First-principles data

Formula; Symmetry; System; Theory; Remark; Result
dehydroxylated pyrophyllite (Al2Si4O11); P-1; interstitial O; r²SCAN+rVV10 with HSE06 band edges; further charges may be stable; "no-phonon line energy for hole trapping by the defect in charge state -2 3.64 eV; Franck-Condon shift d_FC for capture of a hole by a center of charge -2 1.48 eV; PL band maximum ħω_max for radiative capture of a VBM hole in charge state -2 2.16 eV; full width at half maximum of the emission band at 300 K for hole capture at charge -2 0.75 eV"
calcium nitride fluoride; Fd-3m, #227; F interstitial; r²SCAN with HSE06 band edges; -; "ZPL (e⁻ capture at q = 0) 2.25 eV; Franck-Condon shift d_FC for capture of an electron by a center of charge 0 0.59 eV; mean phonon energy of the q → q − 1 electron-capture transition with q = 0 52 meV; HR factor S, lower limit (e⁻ capture, charge state 0) 11.3; classical barrier for nonradiative electron capture in the 0 charge state 1.18 eV; emission maximum assuming radiative electron capture by a center of charge 0 1.66 eV"
silver tetrachloroaurate; C2/c, #15; Au on the Ag site; r²SCAN+rVV10 with HSE06 band edges; -; "ZPL (e⁻ capture at q = +1) 1.28 eV; Franck-Condon shift d_FC for capture of an electron by a center of charge +1 0.52 eV; mean phonon energy of the q → q − 1 electron-capture transition with q = +1 14 meV; classical barrier for nonradiative electron capture in the +1 charge state 0.28 eV; emission maximum assuming radiative electron capture by a center of charge +1 0.76 eV; photoluminescence linewidth at 300 K for recombination of a conduction-band electron with the defect in charge state +1 0.39 eV"
K2 O12 P4 Sr1; I-4, #82; F substitutional on O, 8g site at (0.11, 0.69, 0.04); r²SCAN with HSE06 band edges; -; "no-phonon line energy for hole trapping by the defect in charge state -1 4.47 eV; Franck-Condon shift d_FC for capture of a hole by a center of charge -1 2.67 eV; average vibrational quantum for hole capture by a center of charge -1 45 meV; lower limit of the Huang-Rhys parameter for hole capture at q = -1 59.9; classical barrier height E_b for nonradiative h⁺ capture at q = -1 0.30 eV; PL band maximum ħω_max for radiative capture of a VBM hole in charge state -1 1.80 eV"
double perovskite La2MgPtO6; -; Pt on the La site; r²SCAN with HSE06 band edges; -; "ZPL (e⁻ capture at q = 0) 2.45 eV; Franck-Condon shift d_FC for capture of an electron by a center of charge 0 1.00 eV; mean phonon energy of the q → q − 1 electron-capture transition with q = 0 41 meV; classical barrier for nonradiative electron capture in the 0 charge state 0.52 eV; emission maximum assuming radiative electron capture by a center of charge 0 1.45 eV; photoluminescence linewidth at 300 K for recombination of a conduction-band electron with the defect in charge state 0 0.59 eV"
alpha-dimagnesium tricarbide; -; H at an interstitial site; r²SCAN with HSE06 band edges; -; "no-phonon line energy for hole trapping by the defect in charge state 0 1.44 eV; Franck-Condon shift d_FC for capture of a hole by a center of charge 0 1.14 eV; average vibrational quantum for hole capture by a center of charge 0 92 meV; lower limit of the Huang-Rhys parameter for hole capture at q = 0 12.4; classical barrier height E_b for nonradiative h⁺ capture at q = 0 0.02 eV"
Ca5 Mg1 Te6; C2/m, #12; Mg interstitial; r²SCAN+rVV10 with HSE06 band edges; further charges may be stable; "no-phonon line energy for hole trapping by the defect in charge state +1 1.37 eV; Franck-Condon shift d_FC for capture of a hole by a center of charge +1 0.86 eV; average vibrational quantum for hole capture by a center of charge +1 21 meV; lower limit of the Huang-Rhys parameter for hole capture at q = +1 41.2; classical barrier height E_b for nonradiative h⁺ capture at q = +1 0.07 eV"
ordered MgSn0.5Si0.5As2; I-4, #82; P substitutional on Si; r²SCAN+rVV10 with HSE06 band edges; -; "no-phonon line energy for hole trapping by the defect in charge state 0 1.41 eV; Franck-Condon shift d_FC for capture of a hole by a center of charge 0 0.19 eV; average vibrational quantum for hole capture by a center of charge 0 26 meV; lower limit of the Huang-Rhys parameter for hole capture at q = 0 7.4; classical barrier height E_b for nonradiative h⁺ capture at q = 0 1.91 eV; PL band maximum ħω_max for radiative capture of a VBM hole in charge state 0 1.21 eV"